Task: estimate the r2SCAN + SOC result for K4Pb3O8 (R-3m).
Answer: spin splitting of the valence band 0.00 meV, spin-splitting coefficient α_VB 0.00 eV Å, spin-orbit-induced spin splitting in the conduction band 0.00 meV and conduction-band spin-splitting coefficient α 0.00 eV Å

Q: What does r2SCAN + SOC give for MoTe2 (P-6m2, No. 187)?
A: The spin splitting of the valence band is 60 meV and the spin-orbit-induced spin splitting in the conduction band is 12 meV.

Q: What does r2SCAN + SOC give for C24H42Br2N2S2Si2 (P-1, No. 2)?
A: The spin splitting of the valence band is 0.00 meV, the spin-splitting coefficient α_VB is 0.00 eV Å, the spin-orbit-induced spin splitting in the conduction band is 0.00 meV and the conduction-band spin-splitting coefficient α is 0.00 eV Å.

Task: estimate the r2SCAN + SOC result for Hf3O3N2 (Cmcm, No. 63).
Answer: spin splitting of the valence band 0.00 meV, spin-splitting coefficient α_VB 0.00 eV Å, spin-orbit-induced spin splitting in the conduction band 0.00 meV and conduction-band spin-splitting coefficient α 0.00 eV Å